At the HSE06 on r2SCAN geometries level, an O atom (bonded to 2 In and 2 Zn; 1.93 Å from the defect) at interstitial H (charge +1; as a hydroxyl; nearest metals Zn at 2.3 Å, Zn at 2.5 Å, In at 2.7 Å, In at 2.7 Å and In at 2.7 Å) in amorphous In-Zn oxide (In:Zn = 1:2) (remark: such values missed their lab check; a learned potential made the glass) shows an oxygen-17 quadrupolar coupling C_Q of 2.16 MHz.
According to LAK on r2SCAN geometries, an O atom (bonded to 1 In and 3 Zn; 2.31 Å from the defect) at an O vacancy (charge 0; the missing O was bonded to 1 Ga and 3 Zn; nearest metals Zn at 1.2 Å, Ga at 1.9 Å, Zn at 2.3 Å, Zn at 2.6 Å and Zn at 3.6 Å) in amorphous In-Ga-Zn oxide (In:Ga:Zn = 2:1:2) (remark: such values missed their lab check; a learned potential made the glass) has an oxygen-17 quadrupolar coupling C_Q of 2.12 MHz.
According to r2SCAN meta-GGA, an O atom (bonded to 2 Ga and 1 Zn; 3.32 Å from the defect) at an O vacancy holding one H (charge +1; as H on metal; the missing O was bonded to 3 Ga; nearest metals Ga at 1.6 Å, Ga at 2.0 Å, Ga at 3.0 Å, Ga at 3.1 Å and Zn at 3.3 Å) in amorphous Ga-Zn mixed oxide with a molar Ga-to-Zn ratio of 5:1 (remark: such values missed their lab check; a learned potential made the glass; includes a lasting rearrangement of the glass) has an oxygen-17 quadrupolar coupling C_Q of 5.35 MHz and an EFG asymmetry parameter η of 0.47.
At the LAK on r2SCAN geometries level, an O atom (bonded to 2 In and 1 Ga; 2.71 Å from the defect) at an O vacancy holding one H (charge -1; as H on metal; the missing O was bonded to 4 In; nearest metals In at 2.1 Å, In at 2.2 Å, In at 2.3 Å, In at 2.4 Å and Ga at 2.7 Å) in amorphous In-Ga mixed oxide with a molar In-to-Ga ratio of 2:1 (remark: such values missed their lab check; a learned potential made the glass; it may ionize in a larger cell; metals trap two of the electrons, and in HSE06 such forms are almost never as stable as charge +1) shows an oxygen-17 quadrupolar coupling C_Q of 5.37 MHz.
At the HSE06 on r2SCAN geometries level, an O atom (bonded to 3 Ga; 3.67 Å from the defect) at an O vacancy holding one H (charge -1; as H on metal; the missing O was bonded to 1 In and 3 Ga; nearest metals Ga at 1.7 Å, Ga at 1.9 Å, Ga at 2.2 Å, In at 2.5 Å and Ga at 3.4 Å) in amorphous In-Ga mixed oxide with a molar In-to-Ga ratio of 1:2 (remark: such values missed their lab check; a learned potential made the glass; it may ionize in a larger cell; metals trap two of the electrons, and in HSE06 such forms are almost never as stable as charge +1; the sign means little, as η is near 1) shows an oxygen-17 quadrupolar coupling C_Q of -2.87 MHz.
According to r2SCAN meta-GGA, an O atom (neighbours Zn at 1.90 Å (which has 4 O), Zn at 1.92 Å (4 O), Zn at 1.93 Å (4 O), In at 2.58 Å (6 O); 2.68 Å from the defect) at interstitial H (charge -1; as H on metal; nearest metals Zn at 1.7 Å, In at 2.0 Å, Zn at 2.8 Å, In at 3.3 Å and Zn at 3.4 Å) in a-In–Ga–Zn–O with cation ratio In:Ga:Zn = 1:1:4 (remark: such values missed their lab check; a learned potential made the glass; usually not the lowest form at this charge; the sign means little, as η is near 1) has an oxygen-17 quadrupolar coupling C_Q of 2.52 MHz and an EFG asymmetry parameter η of 0.92.
At the r2SCAN with semicore states level, an O atom (bonded to 2 In and 2 Ga at 1.89 to 2.52 Å) in amorphous In-Ga-Zn oxide (In:Ga:Zn = 2:3:1) (defect-free, quenched sample 8) (remark: such values missed their lab check; a learned potential made the glass) shows an oxygen-17 quadrupolar coupling C_Q of 3.54 MHz.
According to r2SCAN meta-GGA, an O atom (bonded to 2 Ga and 1 Zn; 3.98 Å from the defect) at interstitial H (charge +1; as a hydroxyl; nearest metals Zn at 2.3 Å, Zn at 2.4 Å, Ga at 2.5 Å, Zn at 2.5 Å and Zn at 2.5 Å) in amorphous Ga-Zn mixed oxide with a molar Ga-to-Zn ratio of 1:2 (remark: such values missed their lab check; a learned potential made the glass) has an oxygen-17 quadrupolar coupling C_Q of 5.80 MHz and an EFG asymmetry parameter η of 0.47.
According to LAK on r2SCAN geometries, an O atom (bonded to 1 In and 2 Ga; 3.64 Å from the defect) at interstitial H (charge -1; as a hydroxyl; nearest metals Ga at 2.4 Å, Ga at 2.4 Å, In at 3.0 Å, In at 3.0 Å and Zn at 3.3 Å) in amorphous In-Ga-Zn oxide (In:Ga:Zn = 3:1:1) (remark: such values missed their lab check; a learned potential made the glass; metals trap two of the electrons, and in HSE06 such forms are almost never as stable as charge +1; includes a lasting rearrangement of the glass) has an oxygen-17 quadrupolar coupling C_Q of 5.33 MHz.
At the r2SCAN meta-GGA level, an O atom (bonded to 1 In and 3 Zn; 3.33 Å from the defect) at an O vacancy with one H 2.7 Å away (charge -1; as H on metal; the missing O was bonded to 1 In and 3 Zn; the metals nearest to the vacant site are Zn at 1.6 Å, Zn at 1.8 Å, In at 2.0 Å, Zn at 2.2 Å and Zn at 3.1 Å) in a-In–Ga–Zn–O with cation ratio In:Ga:Zn = 5:1:6 (remark: such values missed their lab check; a learned potential made the glass; it may ionize in a larger cell; metals trap two of the electrons, and in HSE06 such forms are almost never as stable as charge +1) shows an oxygen-17 quadrupolar coupling C_Q of -2.89 MHz and an EFG asymmetry parameter η of 0.41.
At the r2SCAN meta-GGA level, an O atom (bonded to 2 In and 2 Ga; 3.48 Å from the defect) at interstitial H (charge -1; as a hydroxyl; nearest metals Ga at 2.3 Å, Ga at 2.5 Å, Ga at 2.5 Å, Ga at 2.9 Å and In at 3.3 Å) in a-In–Ga–Zn–O with cation ratio In:Ga:Zn = 1:4:1 (remark: such values missed their lab check; a learned potential made the glass; metals trap two of the electrons, and in HSE06 such forms are almost never as stable as charge +1; includes a lasting rearrangement of the glass) shows an oxygen-17 quadrupolar coupling C_Q of 4.43 MHz and an EFG asymmetry parameter η of 0.30.
At the LAK on r2SCAN geometries level, an O atom (bonded to 1 In and 2 Ga; 3.90 Å from the defect) at interstitial H (charge +1; as a hydroxyl; nearest metals In at 2.6 Å, In at 2.7 Å, In at 2.7 Å, Ga at 2.8 Å and In at 3.0 Å) in a-In–Ga–Zn–O with cation ratio In:Ga:Zn = 3:2:1 (remark: such values missed their lab check; a learned potential made the glass) shows an oxygen-17 quadrupolar coupling C_Q of 5.22 MHz.
According to LAK on r2SCAN geometries, an O atom (bonded to 1 In and 2 Ga; 3.65 Å from the defect) at an O vacancy (charge +2; the missing O was bonded to 3 Ga; nearest metals Ga at 1.9 Å, Ga at 2.2 Å, Ga at 2.8 Å, Ga at 3.0 Å and Ga at 3.3 Å) in amorphous In-Ga mixed oxide with a molar In-to-Ga ratio of 1:5 (remark: such values missed their lab check; a learned potential made the glass; includes a lasting rearrangement of the glass) has an oxygen-17 quadrupolar coupling C_Q of 4.87 MHz.
At the LAK on r2SCAN geometries level, an O atom (bonded to 2 Ga and 1 Zn; 3.97 Å from the defect) at interstitial H (charge -1; as H on metal; nearest metals Zn at 1.6 Å, Ga at 1.7 Å, Ga at 3.5 Å, In at 3.5 Å and In at 3.6 Å) in a-In–Ga–Zn–O with cation ratio In:Ga:Zn = 1:1:2 (remark: such values missed their lab check; a learned potential made the glass; usually not the lowest form at this charge) shows an oxygen-17 quadrupolar coupling C_Q of 4.48 MHz.
At the LAK on r2SCAN geometries level, an O atom (of a hydroxyl; neighbours Ga at 1.93 Å (which has 4 O), Ga at 1.95 Å (4 O); H at 0.973 Å; 0.97 Å from the defect) at an O vacancy with two H 3.4 and 5.8 Å away (charge +2; as one H on metal and a hydroxyl; the missing O was bonded to 2 Ga and 1 Zn; the metals nearest to the vacant site are Ga at 1.7 Å, Ga at 2.0 Å, Zn at 2.2 Å, Ga at 3.3 Å and Zn at 3.4 Å) in amorphous Ga-Zn mixed oxide with a molar Ga-to-Zn ratio of 2:1 (remark: such values missed their lab check; a learned potential made the glass; includes a lasting rearrangement of the glass) shows an oxygen-17 quadrupolar coupling C_Q of 6.97 MHz and an EFG asymmetry parameter η of 0.88.
At the HSE06 on r2SCAN geometries level, an O atom (bonded to 3 Ga; 2.42 Å from the defect) at an O vacancy (charge +2; the missing O was bonded to 3 Ga; nearest metals Ga at 1.6 Å, Ga at 2.1 Å, Ga at 2.2 Å, Ga at 3.1 Å and Ga at 3.3 Å) in amorphous-phase Ga2O3 (remark: such values missed their lab check; a learned potential made the glass; includes a lasting rearrangement of the glass) shows an oxygen-17 quadrupolar coupling C_Q of 5.75 MHz.
At the r2SCAN meta-GGA level, an O atom (bonded to 3 In; 3.27 Å from the defect) at interstitial H (charge +1; as a hydroxyl; nearest metals In at 2.4 Å, In at 2.6 Å, Zn at 2.8 Å, In at 2.8 Å and In at 2.8 Å) in amorphous In-Zn mixed oxide with a molar In-to-Zn ratio of 5:1 (remark: such values missed their lab check; a learned potential made the glass) shows an oxygen-17 quadrupolar coupling C_Q of 4.13 MHz and an EFG asymmetry parameter η of 0.59.
According to r2SCAN meta-GGA, an O atom (neighbours Ga at 1.89 Å (which has 4 O), Ga at 1.93 Å (4 O), Ga at 1.94 Å (4 O); 2.34 Å from the defect) at an O vacancy (charge 0; the missing O was bonded to 2 In and 2 Ga; nearest metals In at 2.0 Å, Ga at 2.0 Å, Ga at 2.4 Å, In at 2.9 Å and In at 3.4 Å) in amorphous In-Ga mixed oxide with a molar In-to-Ga ratio of 1:1 (remark: such values missed their lab check; a learned potential made the glass) has an oxygen-17 quadrupolar coupling C_Q of 6.68 MHz and an EFG asymmetry parameter η of 0.28.
At the LAK on r2SCAN geometries level, an O atom (bonded to 2 In and 1 Ga at 1.95 to 2.11 Å) in amorphous In-Ga oxide (In:Ga = 3:1) (defect-free, quenched sample 7) (remark: such values missed their lab check; a learned potential made the glass) shows an oxygen-17 quadrupolar coupling C_Q of 4.25 MHz.
According to LAK on r2SCAN geometries, an O atom (bonded to 4 Zn; 3.04 Å from the defect) at interstitial H (charge -1; as a hydroxyl; nearest metals Zn at 2.3 Å, Zn at 2.3 Å, Zn at 2.5 Å, Zn at 2.6 Å and Zn at 2.8 Å) in amorphous In-Ga-Zn oxide (In:Ga:Zn = 2:1:3) (remark: such values missed their lab check; a learned potential made the glass; metals trap two of the electrons, and in HSE06 such forms are almost never as stable as charge +1; includes a lasting rearrangement of the glass) has an oxygen-17 quadrupolar coupling C_Q of 2.79 MHz.
According to HSE06 on r2SCAN geometries, an O atom (bonded to 2 Ga and 1 Zn; 2.78 Å from the defect) at an O vacancy holding one H (charge +1; as H on metal; the missing O was bonded to 2 Ga and 1 Zn; nearest metals Ga at 1.8 Å, Ga at 1.9 Å, Zn at 2.6 Å, Zn at 2.9 Å and Ga at 3.3 Å) in amorphous Ga-Zn mixed oxide with a molar Ga-to-Zn ratio of 1:1 (remark: such values missed their lab check; a learned potential made the glass) has an oxygen-17 quadrupolar coupling C_Q of 4.20 MHz.
At the r2SCAN with semicore states level, an O atom (bonded to 1 In and 2 Ga at 1.81 to 2.20 Å) in a-In–Ga–Zn–O with cation ratio In:Ga:Zn = 2:1:1 (undefected host, quenched structure no. 8) (remark: such values missed their lab check; a learned potential made the glass) shows an oxygen-17 quadrupolar coupling C_Q of -4.63 MHz.
At the HSE06 on r2SCAN geometries level, an O atom (of a hydroxyl; neighbours Ga at 2.02 Å (which has 3 O), Zn at 2.03 Å (5 O), Ga at 2.12 Å (5 O); H at 0.997 Å; 1.0 Å from the defect) at interstitial H (charge -1; as a hydroxyl; nearest metals Ga at 2.5 Å, Zn at 2.5 Å, Zn at 2.6 Å, Ga at 2.7 Å and In at 2.9 Å) in amorphous In-Ga-Zn oxide (In:Ga:Zn = 1:3:2) (remark: such values missed their lab check; a learned potential made the glass; metals trap two of the electrons, and in HSE06 such forms are almost never as stable as charge +1; includes a lasting rearrangement of the glass) shows an oxygen-17 quadrupolar coupling C_Q of -4.31 MHz and an EFG asymmetry parameter η of 0.19.
At the LAK on r2SCAN geometries level, an O atom (bonded to 1 Ga and 2 Zn; to 1 Ga and 3 Zn without the defect; 2.81 Å from the defect) at an O vacancy holding one H (charge +1; as H on metal; the missing O was bonded to 1 Ga and 2 Zn; nearest metals Zn at 1.7 Å, Zn at 1.8 Å, Ga at 2.9 Å, Zn at 3.0 Å and Zn at 3.5 Å) in amorphous Ga-Zn mixed oxide with a molar Ga-to-Zn ratio of 1:5 (remark: such values missed their lab check; a learned potential made the glass) shows an oxygen-17 quadrupolar coupling C_Q of 5.20 MHz.